delta′-NbN in P6₃/mmc, #194, +3.38% shear strain between [0001] and [1-100] | optB88-vdW | electronic density of states near the Fermi level (within about 0.2 eV): 0.211 states/eV per atom | avg. Fermi velocity vF: 4.333 10⁵ m/s | ΔE vs. the undeformed cell: 7.593 meV atom⁻¹ | shear stress σs: 6.663 GPa
Ag2SiS3 in Cc | DFT (PBEsol) | cell volume per atom: 20.4 Å^3/atom
ε-Bi₂O₃, +1% uniaxial strain along [100] | GW (G0W0 from r2SCAN) | calculated bandgap: 3.27 eV; vs experimental value: Bi2O3 (phase not stated): band gap 2.8 eV (n-type)
NbS2 in R-3m, -2% uniaxial strain along [11-20] | HSE06+D3(BJ) | electronic density of states near the Fermi level (within about 0.2 eV): 0.443 states/eV per atom | avg. Fermi velocity vF: 5.775 10⁵ m/s | ΔE vs. the undeformed cell: 4.410 meV atom⁻¹ | uniaxial stress (tension positive): -3.827 GPa
ZrFeCo₄ in F4̄3m, #216 | LAK | electronic density of states near the Fermi level (within about 0.2 eV): 0.757 states/eV per atom | DOS spin polarization near EF: -39.20 % | max. atomic spin moment ms: 3.186 Bohr magnetons
Ca₂Zn₂S₃Se in P3m1, #156 | DFT (PBEsol) | heat of formation: -1.22 eV/atom
LiZrPdAl in P-43m | DFT-LDA (remark: doubtful: it includes the strain energy of another functional's geometry) | energy relative to the ordered F4̄3m structure: 142.1 meV atom⁻¹
Sc2Pd2Pb in P4/mbm | HSE03 (remark: doubtful) | electronic density of states near the Fermi level (within about 0.2 eV): 0.402 states/eV per atom
YTiPt₂ in P4/mmm, #123, on the lattice of YHfPt2 | SCAN+rVV10 | electronic density of states near the Fermi level (within about 0.2 eV): 0.730 states/eV per atom | avg. Fermi velocity vF: 4.131 10⁵ m/s
Mg₂AgAlTe₄ in I4̄2m, #121, -1.5% biaxial strain in the (100) plane | HSE06 hybrid DFT | c: 12.29 Å | density: 4.518 g/cc | mean NN distance: 2.684 Å | shortest Te nearest-neighbour distance: 2.619 Å | longest Te–neighbour distance in the first coordination sphere: 2.824 Å | strain along the (100) plane normal: 1.898 %
NaInO₂ in R3̄m, #166, -2.4% uniaxial strain along [1-100], other dimensions held | MS-B86bl | ΔE vs. the undeformed cell: 5.517 meV atom⁻¹ | uniaxial stress (tension positive): -5.252 GPa
Sr₂HfPbO₆ in R3, #146 | DFT (PBEsol) | density: 7.737 g/cc | mean NN distance: 2.158 Å | unit cell dimension a: 5.864 Å | Hf-site bond length averaged over the 6 nearest neighbours: 2.068 Å
B4NPSb2 in R3m | r2SCAN meta-GGA | electronic density of states near the Fermi level (within about 0.2 eV): 0.058 states/eV per atom
C₂₄H₁₂B₂N₄S₄ in P1̄, #2, at 2 GPa | HSE06+D3(BJ) | calculated direct gap Eg,dir: 1.208 eV
LiBSe₂ in I4̄2d, #122, -1.5% uniaxial strain along [001], other dimensions held | rSCAN | harmonic average of the effective mass of holes over crystal directions: 0.384 mₑ | median optical transition energy: 6.392 eV | ΔE vs. the undeformed cell: 0.934 meV atom⁻¹ | uniaxial stress (tension positive): -1.102 GPa
CoPtNiSi₃ in Pmm2, #25, +1% biaxial strain in the (100) plane, other dimensions held | DFT-LDA | electronic density of states near the Fermi level (within about 0.2 eV): 0.558 states/eV per atom